First-principles data

With r2SCAN, we obtain for oxygen vacancy near the a-Y2O3/a-SiO2 interface (z = 5.6 Å into a-SiO2 (z = 0 at interface 1), bonding neighbors: 2 Si) (remark: one site in one model; a metastable level in HSE06; includes a wider rearrangement of the stack; an unsure charge correction; the same calculation in HSE06 missed its lab check) a (+2/+1) charge transition level above the VBM of amorphous Y2O3 of 1.91 eV.